DFT results

With DFT-r2SCAN, we obtain for rock-salt ScSe (Fm-3m) a reflectance (450 nm) of 5 %, a reflectance (550 nm) of 46 %, a reflectance (633 nm) of 64 % and a reflectance (650 nm) of 67 %.

With DFT-r2SCAN, we obtain for Co1 Cu1 Zr4 (#124) a quadrupole coupling size (Co) of 25.5 MHz, a highest NQR line (Co) of 5.46 MHz, a field gradient Vzz (Cu) of 0.66 ×10²¹ V/m², a field gradient's asymmetry (Cu) of 0.00, a quadrupole coupling size (Cu) of 3.49 MHz and a highest NQR line (Cu) of 1.74 MHz.

Calculations on Ca2In2Bi3 (C2/m) with r²SCAN+rVV10 yield a states at Fermi level with spin-orbit coupling of 0.30 per eV per atom.

Calculations on Sn3 Y5 (#193) with DFT-r2SCAN yield an interband ε2 (0.5 eV) of 22, an interband ε2 (0.75 eV) of 18, an interband ε2 (1 eV) of 17, an interband ε2 (1.25 eV) of 17, an interband ε2 (1.5 eV) of 21 and an interband ε2 (2 eV) of 19.

With DFT-HSE06, we obtain for Ba3 Ga2 N4 (#52) a calculated least direct gap of 2.74 eV and a calculated band gap with spin-orbit coupling of 2.63 eV.

With DFT-r2SCAN, we obtain for CaScMgPt2 (I-4m2) a states at Fermi level with spin-orbit coupling of 0.44 per eV per atom and a cohesive energy with spin-orbit coupling of 4.57 eV/atom.

Calculations on Ga1 Ni1 Pr1 (#62) with DFT-r2SCAN yield an interband ε2 (0.5 eV) of 63, an interband ε2 (0.75 eV) of 38, an interband ε2 (1 eV) of 32, an interband ε2 (1.25 eV) of 22, an interband ε2 (1.5 eV) of 21 and an interband ε2 (2 eV) of 21.

With DFT-r2SCAN, we obtain for Fe1 Ge4 Mg1 (#140) a log moment slope with log volume of 7.22 and a hydrostatic bulk modulus of 59.7 GPa.